First-principles data

Crystal, Case, Theory, Remark, Result
"In-Ga-Zn oxide (amorphous, 1:1:2 metal atomic ratio)", "In atom (neighbours O at 2.15, 2.16, 2.19, 2.20, 2.33 and 2.60 Å; nearest metal Zn at 3.16 Å; 3.96 Å from the defect) at an O vacancy holding one H (charge 0; as H on metal; the missing O was bonded to 1 In, 1 Ga and 1 Zn; nearest metals In at 2.0 Å, Zn at 2.2 Å, Ga at 2.4 Å, Zn at 3.1 Å and Zn at 3.2 Å)", LAK on r2SCAN geometries, a learned potential made the glass; it may ionize in a larger cell; this form is never the stable one in HSE06, s-projected atomic spin population (PAW sphere) 0.005 electrons; n_p↑ − n_p↓ within the atomic PAW sphere 0.002 electrons; net spin of d character in the atom's projector augmented-wave sphere 0.000 electrons
amorphous InGaZnO4, "In atom (neighbours O at 2.10, 2.10, 2.16, 2.17, 2.21 and 2.45 Å; nearest metal Ga at 3.06 Å; 5.3 Å from the defect) at an O vacancy with one H 4.1 Å away (charge 0; as H on metal; the missing O was bonded to 2 In, 1 Ga and 1 Zn; the metals nearest to the vacant site are In at 1.9 Å, In at 2.1 Å, Zn at 2.2 Å, Ga at 3.3 Å and Ga at 3.4 Å)", HSE06 on r2SCAN geometries, a learned potential made the glass; it may ionize in a larger cell; this form is never the stable one in HSE06, s-projected atomic spin population (PAW sphere) 0.004 electrons; n_p↑ − n_p↓ within the atomic PAW sphere 0.001 electrons; net spin of d character in the atom's projector augmented-wave sphere 0.000 electrons
amorphous In-Ga oxide (In:Ga = 3:1), "O atom (neighbours Ga at 1.82 Å (which has 3 O), In at 2.19 Å (6 O), In at 2.24 Å (6 O), In at 2.56 Å (6 O); 2.87 Å from the defect) at an O vacancy (charge +1; the missing O was bonded to 2 In and 1 Ga; nearest metals Ga at 1.7 Å, In at 2.3 Å, In at 2.4 Å, In at 3.1 Å and Ga at 3.5 Å)", r²SCAN, a learned potential made the glass; this form is never the stable one in HSE06, s-projected atomic spin population (PAW sphere) 0.004 electrons; n_p↑ − n_p↓ within the atomic PAW sphere 0.064 electrons
"In-Ga-Zn oxide (amorphous, 10:1:1 metal atomic ratio)", "In atom (neighbours O at 2.10, 2.11, 2.13, 2.14 and 2.26 Å; nearest metal In at 3.15 Å; 4.48 Å from the defect) at an O vacancy (charge +1; the missing O was bonded to 2 In and 1 Ga; nearest metals In at 1.8 Å, In at 2.2 Å, Ga at 2.8 Å, In at 3.2 Å and In at 3.5 Å)", r²SCAN, a learned potential made the glass; it may ionize in a larger cell; this form is never the stable one in HSE06, s-projected atomic spin population (PAW sphere) 0.003 electrons; n_p↑ − n_p↓ within the atomic PAW sphere 0.002 electrons; net spin of d character in the atom's projector augmented-wave sphere 0.001 electrons
"In-Ga-Zn oxide (amorphous, 3:2:1 metal atomic ratio)", "Ga atom (neighbours O at 1.82, 1.86, 1.88 and 1.93 Å; nearest metal In at 3.10 Å; 3.34 Å from the defect) at an O vacancy holding one H (charge 0; as H on metal; the missing O was bonded to 4 In; nearest metals In at 2.1 Å, In at 2.1 Å, In at 2.1 Å, In at 2.6 Å and In at 2.9 Å)", HSE06 on r2SCAN geometries, a learned potential made the glass; it may ionize in a larger cell; this form is never the stable one in HSE06, s-projected atomic spin population (PAW sphere) 0.001 electrons; n_p↑ − n_p↓ within the atomic PAW sphere 0.000 electrons; net spin of d character in the atom's projector augmented-wave sphere 0.001 electrons
"In-Ga-Zn oxide (amorphous, 1:4:1 metal atomic ratio)", "In atom (neighbours O at 2.11, 2.20, 2.22, 2.25, 2.28 and 2.29 Å; nearest metal Ga at 3.28 Å; 6.25 Å from the defect) at an O vacancy with one H 4.3 Å away (charge 0; as H on metal; the missing O was bonded to 3 Ga; the metals nearest to the vacant site are Ga at 1.7 Å, Zn at 2.0 Å, In at 2.1 Å, Ga at 3.1 Å and Zn at 3.4 Å)", LAK on r2SCAN geometries, a learned potential made the glass; this form is never the stable one in HSE06, s-projected atomic spin population (PAW sphere) 0.001 electrons; n_p↑ − n_p↓ within the atomic PAW sphere 0.000 electrons; net spin of d character in the atom's projector augmented-wave sphere 0.000 electrons
"In-Ga-Zn oxide (amorphous, 2:3:1 metal atomic ratio)", "H atom (neighbours Ga at 1.54 Å (which has 3 O); nearest O at 2.64 and 2.77 Å) at an O vacancy with one H 2.3 Å away (charge 0; as H on metal; the missing O was bonded to 2 Ga and 1 Zn; the metals nearest to the vacant site are Ga at 1.6 Å, Zn at 2.6 Å, Ga at 2.9 Å, Zn at 3.4 Å and Ga at 3.4 Å)", r²SCAN, a learned potential made the glass; this form is never the stable one in HSE06, s-projected atomic spin population (PAW sphere) 0.009 electrons
amorphous In-Ga-O with In:Ga = 1:5, "O atom (neighbours Ga at 1.83 Å (which has 4 O), Ga at 1.87 Å (3 O), Ga at 1.95 Å (5 O); 3.24 Å from the defect) at an O vacancy holding one H (charge 0; as H on metal; the missing O was bonded to 3 Ga; nearest metals Ga at 1.9 Å, Ga at 1.9 Å, Ga at 2.5 Å, Ga at 3.3 Å and Ga at 3.5 Å)", HSE06 on r2SCAN geometries, a learned potential made the glass; this form is never the stable one in HSE06, s-projected atomic spin population (PAW sphere) 0.006 electrons; n_p↑ − n_p↓ within the atomic PAW sphere 0.040 electrons
amorphous In-Ga-Zn oxide (In:Ga:Zn = 4:2:3), "In atom (neighbours O at 2.04, 2.10 and 2.12 Å; nearest metal Ga at 3.12 Å; 1.94 Å from the defect) with the most spin in its sphere at an O vacancy holding one H (charge 0; as H on metal; the missing O was bonded to 2 In and 2 Zn; nearest metals In at 1.9 Å, Zn at 2.2 Å, In at 2.3 Å, Zn at 2.3 Å and In at 3.3 Å)", r²SCAN, a learned potential made the glass; this form is never the stable one in HSE06, s-projected atomic spin population (PAW sphere) 0.112 electrons; n_p↑ − n_p↓ within the atomic PAW sphere 0.083 electrons; net spin of d character in the atom's projector augmented-wave sphere 0.003 electrons
amorphous Ga-Zn-O with Ga:Zn = 2:1, "O atom (neighbours Ga at 1.88 Å (which has 3 O), Ga at 1.90 Å (5 O), Zn at 2.04 Å (5 O); 3.01 Å from the defect) at an O vacancy (charge +1; the missing O was bonded to 2 Ga and 1 Zn; nearest metals Ga at 1.9 Å, Zn at 2.2 Å, Ga at 2.7 Å, Ga at 3.1 Å and Ga at 3.3 Å)", r²SCAN, a learned potential made the glass; this form is never the stable one in HSE06, s-projected atomic spin population (PAW sphere) 0.005 electrons; n_p↑ − n_p↓ within the atomic PAW sphere 0.056 electrons
amorphous In-Ga-O with In:Ga = 1:1, "O atom (neighbours Ga at 1.90 Å (which has 3 O), In at 2.16 Å (6 O), In at 2.20 Å (5 O); 4.43 Å from the defect) at an O vacancy holding one H (charge 0; as H on metal; the missing O was bonded to 1 In and 2 Ga; nearest metals Ga at 1.8 Å, In at 2.1 Å, Ga at 2.8 Å, In at 3.5 Å and Ga at 3.7 Å)", LAK on r2SCAN geometries, a learned potential made the glass; it may ionize in a larger cell; this form is never the stable one in HSE06, s-projected atomic spin population (PAW sphere) 0.007 electrons; n_p↑ − n_p↓ within the atomic PAW sphere 0.063 electrons
amorphous In-Ga-O with In:Ga = 1:2, "O atom (neighbours Ga at 1.85 Å (which has 4 O), Ga at 1.97 Å (4 O), Ga at 2.35 Å (5 O), In at 2.42 Å (6 O); 2.65 Å from the defect) at an O vacancy (charge +1; the missing O was bonded to 1 In and 2 Ga; nearest metals Ga at 2.0 Å, In at 2.0 Å, Ga at 2.5 Å, Ga at 3.0 Å and Ga at 3.4 Å)", r²SCAN, a learned potential made the glass; this form is never the stable one in HSE06, s-projected atomic spin population (PAW sphere) 0.004 electrons; n_p↑ − n_p↓ within the atomic PAW sphere 0.042 electrons
amorphous Ga-Zn oxide (Ga:Zn = 1:5), "Ga atom (neighbours O at 1.90, 1.91, 1.92, 1.94 and 2.16 Å; nearest metal Zn at 2.75 Å; 4.41 Å from the defect) at an O vacancy (charge +1; the missing O was bonded to 1 Ga and 3 Zn; nearest metals Ga at 1.7 Å, Zn at 2.0 Å, Zn at 2.6 Å, Zn at 2.8 Å and Ga at 3.2 Å)", HSE06 on r2SCAN geometries, a learned potential made the glass; this form is never the stable one in HSE06, s-projected atomic spin population (PAW sphere) 0.001 electrons; n_p↑ − n_p↓ within the atomic PAW sphere 0.002 electrons; net spin of d character in the atom's projector augmented-wave sphere 0.001 electrons
"In-Ga-Zn oxide (amorphous, 1:2:1 metal atomic ratio)", "O atom (neighbours Ga at 1.93 Å (which has 3 O), In at 2.15 Å (6 O), In at 2.22 Å (5 O); 2.9 Å from the defect) at an O vacancy holding one H (charge 0; as H on metal; the missing O was bonded to 1 In, 2 Ga and 1 Zn; nearest metals Ga at 1.8 Å, In at 1.9 Å, Zn at 2.6 Å, Ga at 2.6 Å and In at 3.6 Å)", LAK on r2SCAN geometries, a learned potential made the glass; this form is never the stable one in HSE06, s-projected atomic spin population (PAW sphere) 0.007 electrons; n_p↑ − n_p↓ within the atomic PAW sphere 0.076 electrons
"In-Ga-Zn oxide (amorphous, 3:1:2 metal atomic ratio)", "O atom (neighbours Ga at 1.90 Å (which has 4 O), Zn at 1.94 Å (4 O), Ga at 2.13 Å (5 O), Ga at 2.30 Å (4 O); 2.84 Å from the defect) at an O vacancy with one H 2.7 Å away (charge 0; as H on metal; the missing O was bonded to 1 In, 1 Ga and 2 Zn; the metals nearest to the vacant site are Ga at 1.7 Å, In at 2.0 Å, Zn at 2.8 Å, Zn at 3.0 Å and Zn at 3.0 Å)", HSE06 on r2SCAN geometries, a learned potential made the glass; it may ionize in a larger cell; this form is never the stable one in HSE06, s-projected atomic spin population (PAW sphere) 0.004 electrons; n_p↑ − n_p↓ within the atomic PAW sphere 0.054 electrons
amorphous In-Ga-Zn oxide (In:Ga:Zn = 3:1:1), "In atom (neighbours O at 2.05, 2.21 and 2.24 Å; H at 1.85 Å; nearest metal Ga at 3.03 Å; 1.69 Å from the defect) at an O vacancy with one H 2.2 Å away (charge 0; as H on metal; the missing O was bonded to 2 In and 1 Ga; the metals nearest to the vacant site are In at 1.7 Å, Ga at 1.9 Å, In at 2.9 Å, Zn at 3.2 Å and In at 3.4 Å)", HSE06 on r2SCAN geometries, a learned potential made the glass; it may ionize in a larger cell; this form is never the stable one in HSE06, s-projected atomic spin population (PAW sphere) 0.046 electrons; n_p↑ − n_p↓ within the atomic PAW sphere 0.042 electrons; net spin of d character in the atom's projector augmented-wave sphere 0.014 electrons